Experiment gives BN (hexagonal (graphite-like), P63/mmc) a formation enthalpy of -254 kJ/mol. We ran DFT-LDA on BN (P-6m2) and found that its enthalpy of formation is -1.5 eV per atom.